HgCd2MgTe4 in Pm, sulfur substituting for tellurium (S(Te)) (next to 1 Cd, 2 Hg and 1 Mg), 1/16 substitution by DFT-PBEsol → substitution energy -0.32 eV
VHf4N4 in I4/m, (110) surface, 14.6-Å-thick slab by r2SCAN+SOC → work function 2.86 eV